Simulation summary

- silicon dangling bond back-bonded to three carbon atoms near the interface of SiO2 with the (1-100) face of 4H-SiC, 0.2 Å into the 4H-SiC from interface 1, total charge 0, reaction: Si• + HF → Si-F + H: r²SCAN (remark: one path at one site in one model; the released atom ends up bonded, not free; the products have a lower arrangement; not checked against measurements) energy of the final state relative to the neutral dangling bond alone and HF in the gas -0.41 eV